## epsilon-molybdenum trioxide, Bi(Mo), 1 in 8
r2SCAN+rVV10 results
ΔE_sub: 7.63 eV

## Ca3Pt2Rh2Ge4 in C2/m, In substituting for Ge (3-fold site), 1 in 12
HSE06 hybrid DFT results
ΔE_sub: 0.69 eV